First-principles data

a-GaZnO (Ga:Zn = 1:2), Zn atom (bonded to 4 O; 4.00 Å from the defect) at an O vacancy holding one H (charge -1; as H on metal; the missing O was bonded to 1 Ga and 2 Zn; nearest metals Zn at 1.4 Å, Ga at 1.6 Å, Zn at 2.3 Å, Zn at 3.2 Å and Zn at 3.3 Å) by r2SCAN (remark: such values missed their lab check; a learned potential made the glass; metals trap two of the electrons, and in HSE06 such forms are almost never as stable as charge +1) -> nuclear quadrupole coupling constant C_Q of ⁶⁷Zn 18.3 MHz, EFG asymmetry parameter η 0.34
diffusion of the interstitial N in bulk Al3Sc by r2SCAN+rVV10 (remark: the same calculation in r2SCAN missed its lab check) -> activation energy for migration 1.09 eV
amorphous indium gallium zinc oxide with an atomic ratio of In:Ga:Zn = 2:3:1, O atom (bonded to 2 In and 1 Ga; 2.56 Å from the defect) at an O vacancy with one H 4.2 Å away (charge -1; as H on metal; the missing O was bonded to 2 In and 2 Ga; the metals nearest to the vacant site are In at 1.6 Å, Zn at 1.8 Å, Ga at 1.9 Å, Ga at 3.1 Å and Ga at 3.6 Å) by r2SCAN (remark: such values missed their lab check; a learned potential made the glass; it may ionize in a larger cell; metals trap two of the electrons, and in HSE06 such forms are almost never as stable as charge +1) -> nuclear quadrupole coupling constant C_Q of ¹⁷O 4.96 MHz, EFG asymmetry parameter η 0.55
pristine ($\bar{1}$11) facet of m-HfO$_{2}$, one impact of a neutral 50 eV Ne atom, normal incidence, impact line 0.80 Å from an O atom 1.2 Å below the top and 1.59 Å from a Hf atom 1.2 Å below the top, slab at 0 K by PBEsol on r2SCAN geometries (remark: not checked against measurements; one trajectory, not a mean) -> lasting energy change of the relaxed slab holding the Ne and whatever left it, at rest, relative to the untouched slab and the free projectile 3.69 eV
Ru-for-Si substitutional defect at the coincidence heterointerface between C54 TiSi$_{2}$(001) and two stacked graphene sheets, substituting on the most open Si site, one solute atom per 0.59 nm², matched at 1:4 surface cells, rotated by 0.1°, graphene strained by -2.8% and -3.4%, with a the shortest axis and c the longest by r2SCAN+rVV10 (remark: not checked against measurements; an idealized interface, with no sites tried inside the graphene) -> segregation energy relative to a substitutional site in bulk TiSi$_{2}$ (negative = favorable segregation) -0.87 eV
reaction of ZrF$_{3}$(OSi(OH)$_{3}$) with H$_{3}$PO$_{4}$ in water to give ZrF$_{3}$(OP(O)(OH)$_{2}$) and Si(OH)$_{4}$, non-ionized species at 1 mol·L⁻¹ in pure water, solvent not modeled explicitly by ωB97M-V/C-PCM//B3LYP-D4 (remark: checked against only a few measurements) -> reaction free energy at 25 °C 5.6 kJ mol⁻¹
OCHC(C)CHO* → CCCHO* + HCO* on Ir(100) by harmonic transition-state theory on r2SCAN+rVV10//rev-vdW-DF2 (remark: the same calculation in rev-vdW-DF2 missed its lab check on barriers) -> log10(k$_{1}$/s⁻¹), forward step, T = 200 °C 4.2, log10(k$_{1}$/s⁻¹), forward step, T = 300 °C 5.6, log10(k$_{1}$/s⁻¹), forward step, T = 400 °C 6.7, log10 k$_{b}$ (s⁻¹ per site, unit coverages) at 300 °C 1.8
TiO$_{2}$ glass, one triplet O2 molecule by transition-state theory on PBE0-D3(BJ) on r2SCAN+rVV10 geometries (remark: not checked against measurements; a learned potential made the glass; the search can miss sites where the gas takes an electron or reacts; uncertain by an order of magnitude or more; a real film may be far more permeable; in some cells what the saddle joins is unconfirmed, or the gas is partly an ion, which semilocal DFT favours, or some of the gas's spin passes to the glass, or the barrier is only a lower bound for its path, or a lower path may be missing, or the top is approximate, as no saddle converged) -> dilute-gas permeability at 25 °C (log10 of the value in mol/(m s Pa), median of 5 cells) -82.5, dilute-gas permeability at 200 °C (log10 of the value in mol/(m s Pa), median of 5 cells) -57.8, dilute-gas permeability at 400 °C (log10 of the value in mol/(m s Pa), median of 5 cells) -45.2